When MgSe (space group R3m) (-1.6% [1-100] uniaxial strain) is calculated with PET-MAD-S 1.6+D3(BJ) (machine-learned potential), the energy relative to the unstrained structure is 1.031 meV atom⁻¹ and the uniaxial normal stress (compression negative) is -0.761 GPa.

We ran PBEsol on CdBe4Te5 (space group I-4m2) (+1.6% [001] uniaxial strain) and found that its energy relative to the unstrained structure is 1.267 meV atom⁻¹ and its uniaxial normal stress (compression negative) is 1.065 GPa.

We ran SevenNet-l3i5 (machine-learned potential) on anti-CdI2-type Ti2O (+1% [1-100] uniaxial strain) and found that its energy relative to the unstrained structure is 1.025 meV atom⁻¹ and its uniaxial normal stress (compression negative) is 2.668 GPa.

We ran PET-OMat-S (machine-learned potential) on GaAlIn4N6 (space group Pm) (-1% [100] uniaxial strain) and found that its energy relative to the unstrained structure is 0.839 meV atom⁻¹ and its uniaxial normal stress (compression negative) is -1.856 GPa.

When rhombohedral LaFeO3 (space group R-3c) (-2.4% biaxial strain in the (0001) plane) is calculated with PBEsol (remark: doubtful), the energy relative to the unstrained structure is 11.05 meV atom⁻¹ and the mean in-plane normal stress in the tension-positive convention is -6.815 GPa.

When Zn4MgSe5 (space group I-4m2) ((001) biaxial strain, ε∥ = -4.5%, ε⊥ = 0) is calculated with LDA, the energy relative to the unstrained structure is 47.86 meV atom⁻¹ and the mean in-plane normal stress in the tension-positive convention is -8.402 GPa.

We ran r2SCAN on GePb2Si2C4Sn (space group P1) (+1% uniaxial strain along [001], other dimensions held) and found that its energy relative to the unstrained structure is 1.269 meV atom⁻¹ and its uniaxial normal stress (compression negative) is 2.481 GPa.

When MgBa3O (space group Pm-3m) ((001) biaxial strain, ε = -1%) is calculated with SevenNet-0 (machine-learned potential), the energy relative to the unstrained structure is 0.983 meV atom⁻¹ and the mean in-plane normal stress in the tension-positive convention is -0.444 GPa.

We ran r2SCAN+D3(BJ) on pyrite-type GeN2 ((001) biaxial strain, ε = +1%) and found that its energy relative to the unstrained structure is 3.269 meV atom⁻¹ and its mean in-plane normal stress in the tension-positive convention is 6.037 GPa.

We ran PET-OMat-S (machine-learned potential) on AuIrHf4 (space group P4/mmm) (+3% [001] uniaxial strain) and found that its energy relative to the unstrained structure is 5.079 meV atom⁻¹ and its uniaxial normal stress (compression negative) is 2.644 GPa.

When Co2NbTaSi2 (space group P-4m2) ((001) biaxial strain, ε = +0.75%) is calculated with r2SCAN, the energy relative to the unstrained structure is 2.084 meV atom⁻¹ and the mean in-plane normal stress in the tension-positive convention is 3.020 GPa.

We ran MS2 on zinc-blende SiGe (space group F-43m) (+1.2% uniaxial strain along [001]) and found that its energy relative to the unstrained structure is 1.313 meV atom⁻¹ and its uniaxial normal stress (compression negative) is 1.456 GPa.